DFT results

The reaction Ga-O + H2O → Ga-OH + H-O of one molecule with one Ga-O bond in a-InGaZnO4 (at one 1.84 Å bond picked for a low transition state and for a low product, with the attacked Ga bonded to 4 O, and the leaving O to 2 Ga and 1 Zn at angles of 111° and 123° to the bond) was studied in PBE0-D3(BJ) on r2SCAN+rVV10 geometries (remark: a learned potential made the glass), where its calculated HOMO–LUMO gap at Γ of the initial molecule-free cell equals 3.34 eV.